First-principles data

Crystal  Case  Method  Result
Si(111) covered by 1 ML F (one per top Si atom)  etch step (*Si)3Si• + FNO(g) → (*Si)3SiF + NO(g) (the dangling bond taking F from FNO), 1.15 nm² cell  r²SCAN+rVV10  length of the new Si-F bond in the product 1.60 Å
hydroxylated low-cristobalite SiO$_2$(101) with 4.9 non-geminal silanols per nm²  etch step (*O)2SiF2 + HF(g) + HF(g) → (*O)SiF3 + *OH + HF(g) (HF breaking the Si-O back bond, with a second HF as the proton's relay; once the site has reacted with 1 HF), 1.63 nm² cell  r²SCAN+rVV10  length of the new Si-F bond in the product 1.56 Å; length of the new O-H bond in the product 0.96 Å